Computed values

a single Mo adatom on Cu(110) under 1.5% of biaxial tension was studied in r2SCAN+rVV10, where its distance to the nearest Cu atom (at the easiest hop's saddle) equals 2.46 Å, its height above the clean surface's outermost atom (at the easiest hop's saddle) equals 1.34 Å, its Bader charge (at the easiest hop's saddle) equals 0.41 e and its magnitude of its Hirshfeld spin moment (at the easiest hop's saddle) equals 3.71 μB.